{"formula": "Cu7AgO4", "sg": "C2/m, monoclinic", "xc": "vdW-DF-cx", "m_h* (harmonic average over directions) [m₀]": 0.784}